Calculated properties

At the PET-OMAD-S (machine-learned potential) level, Pt3B2 [R-3c, No. 167] shows a formation energy from the elements of -0.23 eV/atom.
According to HSE06+D3(BJ), BaSeSO6 [R3, No. 146] has an elastic constant C33 of 12.05 GPa, an elastic constant C44 of 1.92 GPa, a largest normal-mode wavenumber at the simulation cell's Brillouin-zone center of 1289 cm-1, an E_mix (ref. BaS2O6 and BaSe2O6, both R3) of 0.201 meV atom⁻¹, a Poisson's ratio (Hill) of 0.323 and a polycrystalline longitudinal sound velocity of 2.145 km s⁻¹.
At the PET-OMat-S (machine-learned potential) level, Ga2InP3 [Imm2, No. 44] shows a formation energy from the elements of -0.35 eV/atom.
At the HSEsol level, hexagonal close-packed barium (relaxed from Cmcm) shows a theoretical VBM–CBM gap of 0.00 eV. In experiments on Ba (phase not stated), the band gap is 0 eV (metallic, no gap).
According to TASK, Al3BN2P2 [P-4m2] has a theoretical E_g^dir of 1.132 eV.
At the GGA-PBEsol level, SnSrRb2Te4 [I-42m, No. 121] shows a cell volume per atom of 37.4 A^3/atom.
According to r²SCAN, ordered Mg0.5Zn0.5Rh [Fm-3m, No. 225] (lattice fixed to that of MgRh2Si) has a total EPC strength λ of 0.220 and an electronic mean free path at room temperature of 15.81 nm.
According to HISS, GaYMgO4 [Imma, No. 74] has a theoretical E_g^dir of 5.348 eV.
According to GGA-PBEsol, Ag2Ti [Cmmm, No. 65] has a bulk modulus B_0 of 116 GPa.
According to HSE06+D3(BJ), Bi2Na2O2SSe [P4mm, No. 99] has a theoretical VBM–CBM gap of 1.71 eV.
According to GGA-PBEsol, Ba3Ti2S7 [I4/mmm] (at 2 GPa) has a density of states N(E) averaged over approximately E_F ± 0.4 eV of 0.257 states/eV per atom.
At the HSE06+BSE level, ZnBeSe2 [P-4m2, No. 115] (ε_[001] = -1%, uniaxial) shows a n(589 nm) with excitonic effects of 2.735.
According to GGA-PBEsol, Ag2Hf [P4/nmm, No. 129] (at 5 gigapascals) has a lowest optical-branch frequency at the BZ center (negative for an imaginary mode) of 72.07 cm-1.
At the HSE level, Ba2LaTaO6 [R-3] (+2.4% biaxial strain in the (10-10) plane, other dimensions held) (remark: without LO-TO splitting) shows a maximum zone-center phonon frequency (no LO-TO splitting) of 754 cm-1.
According to HISS, B2 RuV (ε_[111] = +3%, uniaxial) has a theoretical VBM–CBM gap of 0.00 eV. Experimentally, unstrained RuV (CsCl type, Pm-3m) has a band gap of 0 eV (a metal, no gap).
According to r²SCAN, AlCuPdRh [F-43m, No. 216] (at 6 gigapascals) (remark: without LO-TO splitting) has a maximum zone-center phonon frequency (no LO-TO splitting) of 303 cm-1.